Simulation summary

Task: estimate the DFT-r2SCAN result for weberite-type TaLa$_{3}$O$_{7}$ (-3% [010] uniaxial strain).
Answer: cell length a 11.32 Å, unit cell dimension b 7.352 Å, lattice constant c 7.785 Å, density 7.278 g/cm³, average distance from each atom to its closest neighbor 2.149 Å and minimum first-shell distance around Ta 1.986 Å

Q: What does DFT-r2SCAN give for tetragonal CdAg$_{2}$SiO$_{4}$ in I$\bar{4}$2m, no. 121?
A: The CBM effective mass is 0.29 m_e.